{"formula": "TaS₃", "sg": "C2/m, #12", "case": "relaxed using the r2SCAN functional, b the shortest axis and a the longest", "xc": "HSE06 + Boltzmann transport with a constant relaxation time", "remark": "the same calculation in r2SCAN missed its lab check on Hall coefficients for a constant mean free path; without dispersion, so weakly bound layers or chains may lie too far apart; the mean Hall coefficient's sign depends on the scattering that is assumed; may not be converged; so anisotropic that a polycrystal's value can lie far from the mean; numerically unsure, as it hardly conducts in one direction", "orientation-averaged normal Hall coefficient at 295 K (low field, negative for n-type conduction) [×10⁻¹⁰ m³/C]": 4.67}